With DFT (r2SCAN), we obtain for In3GaS6 in I41/amd an energy of formation of -0.76 eV/atom.

With r2SCAN+U+rVV10, we obtain for orthorhombic NaCuO₂ in Pmmn a shear modulus of 54 GPa and a Young's modulus of 134 GPa.

Calculations on the (1 1 1) face of tetragonal Ti₂Ru₄SnSi in P4/mmm with DFT (r2SCAN) yield a surface energy of 2.56 J/m2.

Calculations on the (0 1 0) face of triclinic TlGa₅(OH)₆F₁₂ in P1̄ with DFT (r2SCAN) yield an ionization energy of 8.27 eV.

Calculations on cubic Y₄AgHg₃ in Im3̄m with DFT (r2SCAN) yield an energy of formation of -0.53 eV/atom.

Calculations on β-CoAl with DFT (PBEsol) yield a volume of 11.2 Å³/atom.

Calculations on cubic K₂PaTaO₆ in Fm3̄m with DFT (r2SCAN) yield a volume of 14.6 Å³/atom.

Calculations on the (1 1 1) face of cubic Sc₂CuAl in Fm3̄m with DFT (r2SCAN) yield a work function of 3.06 eV.

With DFT (r2SCAN), we obtain for the (1 1 1) face of cubic WGa₄ in Im3̄m a work function of 4.37 eV.

Calculations on tetragonal LiZn₂GaO₄ in I4̄ with hybrid DFT (HSE06) yield a theoretical band gap of 3.61 eV.

With DFT (r2SCAN), we obtain for the (112̄0) face of trigonal PbBAsO₅ in P3₁ a surface energy of 0.42 J/m2.

Calculations on the (1 0 0) face of orthorhombic Ba₄Mg₂Cd₂SbAs₃F₄ in Cmm2 with DFT (r2SCAN) yield a surface energy of 0.72 J/m2.